DFT (PBEsol) run on CaHgOS [P6₃mc], -0.8% (0001) biaxial strain finished: volume = 19.2 Å³/atom
DFT (PBE) run on CoPd [P3̄m1], -2% (0001) biaxial strain (remark: not the ground state; doubtful: the average over energy may be far from the value at the Fermi level itself, and can even change the other way) finished: density of states within about 0.4 eV of the Fermi level = 1.026 states/eV per atom